Calculated properties

r2SCAN+rVV10 predicts that GeSiAsP in P3m1 has an energy offset between the first and second valence bands of 0.73 eV.
r2SCAN+rVV10 gives Na4Er3TmSe8 in R-3m an energy offset between the first and second valence bands of 0.00 eV.
r2SCAN+rVV10 gives LaInTe2 in Amm2 an energy offset between the first and second valence bands of 1.39 eV.
r2SCAN+rVV10 predicts that RbGaZrBr6 in P-31c has an energy offset between the first and second valence bands of 0.00 eV.
r²SCAN gives Sr3Al4O9 in P-1 an energy offset between the first and second valence bands of 0.00 eV.
r²SCAN predicts that lanthanum lutetium oxide in R-3 has an energy offset between the first and second valence bands of 0.16 eV.
r2SCAN+rVV10 gives C10H9AuBrNS in P-1 an energy offset between the first and second valence bands of 0.12 eV.
r²SCAN gives Sc3O4I in Cmcm an energy offset between the first and second valence bands of 0.00 eV.
r2SCAN+rVV10 gives Fr2TaSCl5 in I4mm an energy offset between the first and second valence bands of 0.00 eV.
r²SCAN gives Ca6PN2Br3 in C2/m an energy offset between the first and second valence bands of 0.01 eV.
r²SCAN predicts that CsPtCuH6 in P312 has an energy offset between the first and second valence bands of 0.00 eV.
r2SCAN+rVV10 predicts that monoclinic potassium hexabromotellurate has an energy offset between the first and second valence bands of 0.00 eV.
r²SCAN gives afwillite (Ca3Si2O6(OH)2·2H2O) an energy offset between the first and second valence bands of 0.00 eV.
r2SCAN+rVV10 gives C2H4CdCl2N4 in P21/c an energy offset between the first and second valence bands of 0.00 eV.
r2SCAN+rVV10 predicts that KLi2AsSe4 in I-42m has an energy offset between the first and second valence bands of 0.06 eV.
r2SCAN+rVV10 predicts that Ag2PdBr2Cl2 in Cmce has an energy offset between the first and second valence bands of 0.00 eV.
r²SCAN gives Zn3BeO4 in Pmn21 an energy offset between the first and second valence bands of 0.00 eV.
r2SCAN+rVV10 predicts that AcTeCl in P4/nmm has an energy offset between the first and second valence bands of 0.00 eV.
r²SCAN gives CeCu2P2 in P-3m1 an energy offset between the first and second valence bands of 0.00 eV.
r²SCAN predicts that K2LiPaO4 in P2/m has an energy offset between the first and second valence bands of 0.71 eV.
r²SCAN predicts that Li4Zn(NH2)6 in C2221 has an energy offset between the first and second valence bands of 0.00 eV.
r²SCAN predicts that Sr2Cu2ZrSe5 in C2/m has an energy offset between the first and second valence bands of 0.00 eV.
r²SCAN predicts that cadmium indium sulfide in Fd-3m has an energy offset between the first and second valence bands of 0.00 eV.
r²SCAN gives copper(III) oxide in Fdd2 an energy offset between the first and second valence bands of 0.00 eV.
r2SCAN+rVV10 gives AuSH in Aem2 an energy offset between the first and second valence bands of 1.82 eV.
r²SCAN gives Sr2Pd3O8 in R-3m an energy offset between the first and second valence bands of 0.52 eV.
r2SCAN+rVV10 gives LaInSe2 in R-3m an energy offset between the first and second valence bands of 1.56 eV.
r²SCAN predicts that NaBa3PaO6 in R-3c has an energy offset between the first and second valence bands of 0.00 eV.
r2SCAN+rVV10 predicts that SbS8Cl3 in P-1 has an energy offset between the first and second valence bands of 0.29 eV.
r2SCAN+rVV10 predicts that La4Bi2S9 in Pnma has an energy offset between the first and second valence bands of 0.00 eV.
r²SCAN gives Li2RaMg(PO4)2 in P-3 an energy offset between the first and second valence bands of 0.00 eV.
r²SCAN gives HfSnO4 in I41/a an energy offset between the first and second valence bands of 0.00 eV.